First-principles data

formula	symmetry	case	functional	result
In4SbAs3	P-43m	temperature: 300	Boltzmann equation in the hybrid HSE06	average lattice thermal conductivity at 300 K from the Boltzmann transport equation (HSE06) 17.09 W/m·K; lowest principal lattice thermal conductivity (LTC) at 300 K from an HSE06 phonon BTE calculation 17.09 W/m·K; ratio of largest to smallest principal lattice thermal conductivity at 300 K from the phonon Boltzmann equation at the HSE06 level 1.00; HSE06 mean relative line width of the phonon modes at 300 K from the Peierls-Boltzmann equation 1.04 %; off-diagonal fraction κOD/κL at 300 K from phonon Boltzmann transport at the HSE06 level 0.96 %
Ba5Cr5O14	P-3m1	(10-10) surface	r2SCAN	surface formation energy 0.9 J m⁻²